Computed values

## the reaction HCHO* → HCO* + H* on Ru(0001) precovered with 2.9 tmm per nm², 1.02 nm² cell, tmm: trimethylenemethane
harmonic transition-state theory on RPBE//rev-vdW-DF2 results
remark: the reactant is unbound in this method, so this means little
log10 of the forward rate constant in s⁻¹ (200 °C): 11.7
log10 of the forward rate constant in s⁻¹ (300 °C): 12.0
log10 of the forward rate constant in s⁻¹ (400 °C): 12.2